Computed values

SnPt₂S₂Te₄ [C2/m, #12]
functional: HISS+SOC
calculated band gap: 0.00 eV

IrPt₂Al₃ [Cmmm, #65]
functional: HSE
calculated band gap: 0.00 eV

K2MoBr6 [R-3]
functional: DFT-LDA
calculated band gap: 0.00 eV

ScAl₅N₆ [P31m, #157]
functional: HSE
calculated band gap: 5.25 eV

MnO [P6₃mc, #186]
functional: PBEsol+U+SOC
remark: not the ground state
calculated band gap: 0.00 eV
measured: MnO (Fm-3m): band gap = 3.7 eV

LaAuSO₂ [P2₁, #4]
functional: evGW0@r2SCAN
calculated band gap: 3.11 eV

MgCdZnS₃ [P3m1, #156], -2.4% isotropic strain within the (0001) plane
functional: HSEsol
calculated band gap: 2.67 eV

SrClBr [P2₁/m, #11]
functional: RS-DDH
calculated band gap: 7.65 eV

BaSrAgBi [F-43m, #216], +4.5% (111) biaxial strain, out-of-plane dimension fixed
functional: GW (G0W0@r2SCAN)
calculated band gap: 0.47 eV

Cu₂SnCl₆ [R3, #146], +3% isotropic strain within the (0001) plane
functional: TASK
calculated band gap: 1.13 eV

Mo₅Si [Cmmm, #65]
functional: HISS
calculated band gap: 0.00 eV

Y3AuNiCuAl3 [P-6]
functional: HSE
calculated band gap: 0.00 eV

Nb₃Ge₅As [C2, #5]
functional: HISS
calculated band gap: 0.00 eV

In₂GaTe₃ [P-3m1, #164], +1% isotropic strain within the (0001) plane
functional: optB86b-vdW
calculated band gap: 0.00 eV

BaIr₂Cu [R3m, #160], -3.6% (0001) biaxial strain, out-of-plane dimension fixed
functional: DFT-LDA
calculated band gap: 0.00 eV

Mg4ZnS5 [R-3m]
functional: HSE
calculated band gap: 2.87 eV